{"compound": "β-Si3N4(0001) surface terminated with 6.0 NH2 and 6.0 NH per nm²", "system": "loss peak (mostly the scissor of NH2 bonded to Si) in the infrared difference spectrum (after less before, reacting groups only, field normal to the surface, 20 cm-1 line width) of the step N-H* + Si(nPr)Cl3 → N-Si(nPr)Cl2* + HCl, 1.5 nm² cell", "method": "r2SCAN+rVV10", "remark": "such values missed their lab check in r2SCAN+rVV10; the product may have lower forms", "harmonic wavenumber [cm-1]": 1531}